Ti substituting for Si at the coincidence interface of tetragonal WSi2(110) with Si-terminated 3C-SiC(111), most stable site, one solute atom per 0.71 nm², matched at 4:9 surface cells, rotated by 0.2°, SiC strained by -1.7% and -2.5% / r²SCAN (remark: an idealized interface, with no sites tried inside the SiC) / d_min(Ti-C) at the Ti solute 2.42 Å / d_min(Ti-Si) at the Ti solute 2.57 Å / d_min(Ti-W) at the Ti solute 2.64 Å / QTAIM charge of the Ti solute 1.33 e / magnetic moment of the Ti solute (Hirshfeld) 0.00 μ_B / Voronoi volume VV of solute Ti 14.4 Å^3